In4SbAs3 (space group P-43m) | r2SCAN+rVV10 | computed VBM–CBM gap 0.00 eV
beta-AuSe (space group C2/m) | r2SCAN+rVV10 | computed VBM–CBM gap 0.00 eV [measured: band gap = 0.6 eV (α, bulk)]
Ag1 F1 Se1 Sr1 (space group P4/nmm, #129) | r²SCAN | computed VBM–CBM gap 1.55 eV
Dy2Cu(SO4)2(TeO3)2 (space group P-1) | r²SCAN (remark: 4f levels left out) | computed VBM–CBM gap 1.68 eV